DFT results

Within r2SCAN, a Ga atom (bonded to 4 O; 3.58 Å from the defect) at an O vacancy holding one H (charge -1; as H on metal; the missing O was bonded to 2 In and 1 Ga; nearest metals Ga at 1.6 Å, In at 2.1 Å, In at 2.7 Å, Ga at 3.5 Å and Ga at 3.6 Å) in amorphous InGaZnO4 (cooled at 270 K/ps) (remark: such values missed their lab check; a learned potential made the glass; it may ionize in a larger cell; metals trap two of the electrons, and in HSE06 such forms are almost never as stable as charge +1) is found to have a ⁷¹Ga C_Q of -9.1 MHz and an electric-field-gradient (EFG) asymmetry η of 0.50. Within r2SCAN on r2SCAN+rVV10 geometries, a surface O atom (bonded to H and Si, and to Ta of the adsorbate; 3.3 Å below the adsorbate-free surface's top heavy atom) beside intact adsorbed TaCl5 on trimethylsilylated α-cristobalite SiO2(101) (2.4 OSiMe3/nm², 2.4 OH/nm²) (coverage 0.61 × 10¹⁴ cm⁻²) (remark: one of several forms of this termination) is found to have an O Bader charge (ground state) of -1.47 e and a Bader charge on O in the core-hole state, including the charge of the hole of -1.04 e. A surface Ru atom (bonded to H and 9 Ru; level with the adsorbate-free surface's top heavy atom; one of 4 alike) beside the adsorbed product of the step Ru(dmbd)(CO)3 → C9H9O3Ru* + H* (Ru(dmbd)(CO)3 dissociates at a C-H bond of one of the diene's methyls; dmbd = 2,3-dimethylbutadiene) on bare Ru(0001) slab (coverage 0.99 × 10¹⁴ cm⁻²) was studied in r2SCAN+rVV10 (remark: the product may have lower forms), where its r(Ru-H) equals 1.89 Å, its shortest Ru–Ru bond length equals 2.56 Å and its maximum bond distance r_max(Ru–Ru) equals 2.73 Å. In the lab, Si (Fd-3m) shows a defect level above the valence band of 0.76 eV (for Ni, acceptor). Ni on a lattice site in diamond cubic Si (most stable geometry for each charge state) was studied in r2SCAN (remark: the spin is unsure), where its acceptor level (0/−) above Ev equals 0.49 eV, its d(ET − EV)/dp, 0/-1 level equals 1 meV/GPa and its d[EC − ε(0/-1)]/dP equals -19 meV/GPa. A Ru-for-Zr substitution in ZrO2 (Pca2_1, no. 29) was studied in DD-RSH-CAM, where its shortest Ru–O separation, defect charge +4 equals 1.72 Å, its ruthenium displacement from the lattice site in the +4 charge state equals 0.32 Å, its shortest Ru–O separation, defect charge +3 equals 1.77 Å, its ruthenium displacement from the lattice site in the +3 charge state equals 0.27 Å, its shortest Ru–O separation, defect charge +2 equals 1.72 Å and its ruthenium displacement from the lattice site in the +2 charge state equals 0.27 Å. Within BEEF-vdW on rev-vdW-DF2 geometries, an ordered monolayer of the phosphonic acid C11H25O4P (R-PO(OH)2 → RPO3H* + H*, R = 11-hydroxyundecyl, H* on a surface anion) on bare monoclinic HfO2(-111) (2.29 molecules per nm², 1 per cell) (remark: this kind of calculation missed its lab check; such changes were mostly too negative; protons moved, so the layer isn't quite the equation's product) is found to have a work function shift relative to the uncoated surface, from the vacuum potential step in the absence of band bending of -1.23 eV.